DFT results

| Formula | Symmetry | Case | Method | Remark | Isotropic hyperfine parameter a(⁶⁹Ga) [MHz] | ⁶⁹Ga anisotropic hyperfine parameter b (A∥ = a + 2b) [MHz] |
|---|---|---|---|---|---|---|
| zincblende GaAs | F-43m, No. 216 | N dopant on an As site complexed with a Si dopant on a Ga site, charge 0, spin 1/2, about Cs symmetry, nucleus: Ga with 1 N at 2.14 Å and 3 As at 2.49 to 2.52 Å, 3.3 Å from the atom with the most spin | DD-PBE0 on HSE06 geometries | this charge is never the stable one; probably depends on the cell's size; rough, as it's sensitive to the k-mesh; the isotropic part lacks core polarization | 108 | 4.58 |
| monoclinic Ga2O3 | - | Ca dopant on a Ga site complexed with the Ga vacancy, charge -1, spin 1/2, on the Ga site with 4 O at a mean 1.84 Å and the Ga site with 6 O at a mean 2.00 Å, about C1 symmetry, nucleus: Ga with 4 O at 1.80 to 1.97 Å, 2.71 Å from the atom with the most spin | HSE06 | the isotropic part lacks core polarization | -43.5 | -1.58 |
| wurtzite GaN | P63mc | Fe on Ga's site next to interstitial N, charge -1, spin 3/2, about Cs symmetry, nucleus: Ga with 4 N at 1.91 to 1.98 Å, 3.24 Å from the atom with the most spin, mean of 2 alike | DD-PBE0 on HSE06 geometries | the isotropic part lacks core polarization | 7.65 | 0.74 |